First-principles data

Ru2CaB2 [I4/mmm, no. 139]; r2SCAN meta-GGA; optical absorption per unit volume of a small spherical particle in water between 400 and 700 nm: 14 μm²/μm³; optical absorption per unit volume of a small spherical particle in water between 700 and 1350 nm: 5.5 μm²/μm³
GaAu2 [Cmc2_1, no. 36]; r2SCAN meta-GGA; optical absorption per unit volume of a small spherical particle in water between 400 and 700 nm: 11 μm²/μm³; optical absorption per unit volume of a small spherical particle in water between 700 and 1350 nm: 2.3 μm²/μm³
CuLaCaGe [F-43m, no. 216]; r2SCAN meta-GGA; optical absorption per unit volume of a small spherical particle in water between 400 and 700 nm: 15 μm²/μm³; optical absorption per unit volume of a small spherical particle in water between 700 and 1350 nm: 6.3 μm²/μm³
Pd2SrSb [R-3m, no. 166]; r2SCAN meta-GGA; optical absorption per unit volume of a small spherical particle in water between 400 and 700 nm: 30 μm²/μm³; optical absorption per unit volume of a small spherical particle in water between 700 and 1350 nm: 4.9 μm²/μm³
CuNiLa [P-6m2, no. 187]; r2SCAN meta-GGA; optical absorption per unit volume of a small spherical particle in water between 400 and 700 nm: 16 μm²/μm³; optical absorption per unit volume of a small spherical particle in water between 700 and 1350 nm: 4.9 μm²/μm³
Pd8GeBi2 [Immm, no. 71]; r2SCAN meta-GGA; optical absorption per unit volume of a small spherical particle in water between 400 and 700 nm: 21 μm²/μm³; optical absorption per unit volume of a small spherical particle in water between 700 and 1350 nm: 5.4 μm²/μm³
Ti3VGa2 [P-3m1]; r2SCAN meta-GGA; optical absorption per unit volume of a small spherical particle in water between 400 and 700 nm: 11 μm²/μm³; optical absorption per unit volume of a small spherical particle in water between 700 and 1350 nm: 3.6 μm²/μm³
Cu2TaHfGe4 [P4mm, no. 99]; r2SCAN meta-GGA; optical absorption per unit volume of a small spherical particle in water between 400 and 700 nm: 11 μm²/μm³; optical absorption per unit volume of a small spherical particle in water between 700 and 1350 nm: 3.2 μm²/μm³
Ru3Ti2Ge [Cmmm, no. 65]; r2SCAN meta-GGA; optical absorption per unit volume of a small spherical particle in water between 400 and 700 nm: 6.0 μm²/μm³; optical absorption per unit volume of a small spherical particle in water between 700 and 1350 nm: 1.8 μm²/μm³
Al3Sr2Ge4 [Cmce, no. 64]; r2SCAN meta-GGA; optical absorption per unit volume of a small spherical particle in water between 400 and 700 nm: 11 μm²/μm³; optical absorption per unit volume of a small spherical particle in water between 700 and 1350 nm: 3.9 μm²/μm³
InZnAu4Cu2 [R-3m, no. 166]; r2SCAN meta-GGA; optical absorption per unit volume of a small spherical particle in water between 400 and 700 nm: 23 μm²/μm³; optical absorption per unit volume of a small spherical particle in water between 700 and 1350 nm: 0.93 μm²/μm³
SnAgPu [P6_3/mmc, no. 194]; r2SCAN meta-GGA; optical absorption per unit volume of a small spherical particle in water between 400 and 700 nm: 17 μm²/μm³; optical absorption per unit volume of a small spherical particle in water between 700 and 1350 nm: 5.4 μm²/μm³